Simulation summary

At the DFT-r2SCAN level, ZrNi4Sn [F-43m] (remark: metallic, and in good metals electrons carry most of the heat) shows an electron thermal conductivity ke at 300 K (WF law) of 11 W m-1 K-1, a K/G of 2.56, a longitudinal sound velocity vL of 5.49 km/s, a shear wave velocity of 2.78 km/s, an average elastic wave velocity vm of 3.12 km/s, a Debye temperature of 390 K and a minimum lattice thermal conductivity κ_min of 1.1 W m-1 K-1.
At the DFT-r2SCAN level, HfTiMoCo [P4mm] shows a shortest Ti–Co bond length of 2.69 Å, a shortest Ti–Mo bond length of 2.70 Å and a shortest Hf–Co bond length of 2.74 Å.